Formula & Space group & Case & Method & Result \\
\hline
trigonal Ir2Pt & P-3m1 & silver replacing platinum (Ag(Pt)), substitution level 1/9 & DFT-PBEsol & substitution energy 0.7 eV \\
triclinic Hf3V2Se10 & P-1 & bismuth replacing selenium (Bi(Se)) (site 4 of 5), substitution level 1/20 & PBEsol+DMFT & largest paramagnetic-state d-shell local moment at long times 2.010 μ_B; max. instantaneous d moment 2.472 μ_B \\
WP2 & Cmc21 & (100) surface, 6.3 Å film & DFT (r2SCAN) & WF 5.0 eV \\
monoclinic LaY3S6 & P2_1/m & - & PET-OMAD-S (machine-learned potential) & formation energy from the elements -2.1 eV atom⁻¹ \\